DFT results

With scalar-relativistic CCSD(T), we obtain for an isolated pair of neutral Rb and Tl atoms (lowest electronic state found, relative to the separate atoms) (remark: not checked against measurements) a pair potential V(r) at r = 0.45 Å of 4964.6 eV, a pair potential V(r) at r = 0.5 Å of 3534.5 eV, a pair potential V(r) at r = 0.6 Å of 1922.9 eV, a pair potential V(r) at r = 0.7 Å of 1131.4 eV, a pair potential V(r) at r = 0.8 Å of 689.7 eV and a pair potential V(r) at r = 0.9 Å of 427.1 eV. Calculations on SiClOC(CH3)(CHC(CH3)(O)) adsorbed on Ni/Si-terminated NiSi(010) (axes b < a < c) with optB88-vdW//rev-vdW-DF2 (remark: the same calculation in rev-vdW-DF2 missed its lab check) yield a formation energy, gas references CH$_{4}$, H$_{2}$O, SiH$_{4}$, HCl and H$_{2}$ of 0.86 eV.